At the HSE06+D3 level, the magnesium vanadium iodide MgVI4 (P2/m, no. 10) shows a mean electron effective mass of 0.50 electron masses.
At the GGA-PBEsol level, KSn2Se2S2 (P1, no. 1) shows a mean electron effective mass of 0.68 electron masses.